First-principles data

Q: What does PBEsol give for the band of the bend of NH bonded to Hf and N (the lower in wavenumber of 2 such; one mode per cell) at the reacting site after the step O-HfCl3* + Me2NNH2 → O-HfCl2(NHNMe2)* + HCl (earlier: HfCl4 binds at O-H and loses Cl as HCl) on α-cristobalite SiO2(101) with 4.9 single silanols per nm² (1.6 nm² cell) (remark: not checked against measurements; the product may have lower forms; less sure, as it couples to atoms that were held; rough, from few k-points)?
A: The infrared intensity (per cell, summed over both in-plane directions) is 0.1 km/mol.